| Crystal | Symmetry | Method | Formation energy [eV/atom] |
|---|---|---|---|
| Cs₂AuNbS₄ | Fddd | r2SCAN+rVV10 | -1.2 |
| Pt₂Te₃Se | C2/m | r2SCAN+rVV10 | -0.4 |
| Ni3IrZn4 | Pmmm | r²SCAN | -0.2 |
| KNa₃FeH₆ | R-3m | r²SCAN | -0.2 |
| Pt₂SnSi | Pmmn | r²SCAN | -0.6 |
| Cr3Co2N | P4132 | r²SCAN | -0.1 |
| InCmCl₆ | C2 | r2SCAN+rVV10 | -2.0 |
| La₂Mg₄CuAg | Amm2 | r²SCAN | -0.2 |